We ran PBEsol on the band of the Si-O stretch of OH bonded to Si (mixed with the motion of the slab's own bonds; 3 modes per cell) at the reacting site after the step Hf-O-H* + ZnEt2 → Hf-O-ZnEt* + C2H6 (earlier: HfCl4 binds at O-H and loses Cl as HCl, then H2O replaces the grafted group's Cl with OH, releasing HCl (three times)) on Q³ α-cristobalite SiO₂(101) surface (4.9 SiOH nm⁻²) (1.6 nm² cell) (remark: another conformer than in r2SCAN+rVV10; the product may have lower forms) and found that its avg. bond length (stretching bonds) is 1.626 Å.

When the band of the Si-Si stretch of SiH2 bonded to two Si (mixed with the Si-Si stretch of SiH3 bonded to Si; one mode per cell) at the reacting site before the step Si2H5* → SiH* + SiH4(g) (at two bonded surface atoms (Si-Si2H5 and Si-H)) on otherwise hydrogen-covered silicon (110) face (1.3 nm² cell) is calculated with PBEsol, the avg. bond length (stretching bonds) is 2.352 Å.

When the band of the antisymmetric N-H stretch of hydrogen-bonded NH2 bonded to Hf and Si (one mode per cell) at the reacting site after the step N-H* + HfCl4 → N-HfCl3* + HCl on β-Si3N4(0001) with 6.0 NH2 and 6.0 NH per nm² (1.5 nm² cell) is calculated with rev-vdW-DF2 (remark: the product may have lower forms), the avg. bond length (stretching bonds) is 1.029 Å.